Computed values

As measured, Al2SiO4F2 (Pnma) has a density of 3.56 g/cm³ (topaz, white variety). According to DFT (r2SCAN), Al2SiO4F2 (space group Pnma, orthorhombic) has a mass per unit volume of 3.56 g cm⁻³, a decomposition energy (negative if stable) of -45 meV per atom and a cohesive energy (E_coh) of 6.20 eV per atom.